triclinic C10H20N2O2 (P-1, no. 2)
functional: r2SCAN+rVV10 shifted to the HSE06 gap
refractive index at long wavelengths: 1.58
electronic permittivity: 2.51
refractive index at 589 nm: 1.60
birefringence at long wavelengths: 0.124
birefringence at 589 nm: 0.132
Abbe number: 55

hexagonal CoSn8 (P-62m, no. 189)
functional: r2SCAN
unscreened plasma energy of free electrons: 5.08 eV
least unscreened plasma energy over polarisations: 4.38 eV
lowest plasmon: 14.14 eV
plasmonic quality −ε1/ε2 at 633 nm: 0.59
sunlight absorbed by an opaque piece: 25 %
daylight through a 10 nm film: 10 %

tetragonal HgCdS2 (I-42d, no. 122)
functional: r2SCAN+rVV10
bulk modulus: 62 GPa

triclinic C14H16N6NiO4S2 (P-1, no. 2)
functional: r2SCAN+rVV10
elastic constant (C24): -1.4 GPa
elastic constant (C25): 2.1 GPa
elastic constant (C26): -1.2 GPa
elastic constant (C34): 5.2 GPa
elastic constant (C35): -0.9 GPa
elastic constant (C36): 2.6 GPa

monoclinic Co2Sn5 (C2/c, no. 15)
functional: r2SCAN
wavelength (dip in reflectance): 680 nm
reflectance (dip in reflectance): 56 %

Ti2Cr2AlC3 (P63/mmc)
functional: r2SCAN
field gradient Vzz (Ti): 0.61 ×10²¹ V/m²
field gradient's asymmetry (Ti): 0.18
quadrupole coupling size (Ti): 3.65 MHz
highest NQR line (Ti): 0.780 MHz
field gradient Vzz (Cr): -1.44 ×10²¹ V/m²
field gradient's asymmetry (Cr): 0.35

triclinic C22H32NiO4P2S4 (P-1, no. 2)
functional: HSE06
calculated band gap: 3.5 eV

tetragonal PrSF (P4/nmm, no. 129)
functional: r2SCAN
distance to the next valence band: 0.00 eV

La4SnSbO (Cmcm)
functional: r2SCAN+rVV10
elastic constant (C44): 26.1 GPa
elastic constant (C55): 31.9 GPa
elastic constant (C66): 26.0 GPa

La5Ge2C2 (Pbam)
functional: r2SCAN
shear modulus: 30.0 GPa
Young's modulus: 76.7 GPa
Poisson ratio: 0.28
density: 6.20 g/cm³
hydrostatic bulk modulus: 57.0 GPa
universal anisotropy index: 0.48

orthorhombic Cu2OSe (Cmcm, no. 63)
functional: r2SCAN
interband ε2 (0.5 eV): 51
interband ε2 (0.75 eV): 28
interband ε2 (1 eV): 32
interband ε2 (1.25 eV): 29
interband ε2 (1.5 eV): 16
interband ε2 (2 eV): 10

trigonal CsKTeF6 (P3, no. 143)
functional: r2SCAN
nearest neighbours (Te–F): 1.96 Å
nearest neighbours (K–F): 2.63 Å
nearest neighbours (Cs–F): 2.98 Å

trigonal Hg2NbF6 (P-31m, no. 162)
functional: r2SCAN+rVV10
colour CIELAB (L*): 34
colour CIELAB (a*): 4
colour CIELAB (b*): -25
colour CIELAB (C*): 25

hexagonal KBaAs (P6_3/mmc, no. 194)
functional: r2SCAN+rVV10
distance to the next valence band: 1.15 eV

monoclinic Y2RhAl (P2_1/m, no. 11)
functional: r2SCAN
absorption of a small sphere in water (400 to 700 nm): 22 μm²/μm³
absorption of a small sphere in water (700 to 1350 nm): 4.9 μm²/μm³

orthorhombic Ca2Cu3Ge5 (Ibam, no. 72)
functional: r2SCAN
mean Bader charge (Ca): 1.41 e
mean Bader charge (Cu): -0.24 e
mean Bader charge (Ge): -0.42 e

trigonal AcCoSeO6 (P312, no. 149)
functional: r2SCAN+U
electron mass (in the ab plane): 1.6 m_e
electron mass (along c): 2.9 m_e

YPd2Pt (P4/mmm)
functional: r2SCAN
bulk modulus: 152 GPa

trigonal Cs2LiCuF6 (P-3m1, no. 164)
functional: r2SCAN
electrons per atom (filled shells, Cs 5p): 5.9
band centre from the valence band top (filled shells, Cs 5p): -4.70 eV
electrons per atom (filled shells, Cu 3d): 8.7
band centre from the valence band top (filled shells, Cu 3d): -3.08 eV
electrons per atom (filled shells, F 2p): 5.7
band centre from the valence band top (filled shells, F 2p): -1.69 eV

rhombohedral Co2O3 (R-3, no. 148)
functional: r2SCAN+U
electron density of states mass: 3.5 m_e
effective density of conduction states at 300 K: 1.6e+20 per cm³
distance to the next conduction band: 0.00 eV
hole mass: 5.5 m_e
hole density of states mass: 20 m_e
effective density of valence states at 300 K: 2.2e+21 per cm³

tetragonal K2ZnCoF6 (P4/mmm, no. 123)
functional: r2SCAN+U
distance to the next valence band of its spin: 0.00 eV

tetragonal La2Rh4SbAs3 (P-4m2, no. 115)
functional: r2SCAN
magnetisation: 0.052 T
spin polarisation at Fermi level: 12 %

trigonal Ti6O (P-31c, no. 163)
functional: r2SCAN
interband ε2 (0.5 eV): 54
interband ε2 (0.75 eV): 38
interband ε2 (1 eV): 40
interband ε2 (1.25 eV): 36
interband ε2 (1.5 eV): 30
interband ε2 (2 eV): 26

Sc4Co2PtZn (R-3m)
functional: r2SCAN
field gradient Vzz (Co): -0.55 ×10²¹ V/m²
field gradient's asymmetry (Co): 0.40
quadrupole coupling size (Co): 5.60 MHz
highest NQR line (Co): 1.18 MHz
field gradient Vzz (Zn): -0.90 ×10²¹ V/m²
field gradient's asymmetry (Zn): 0.84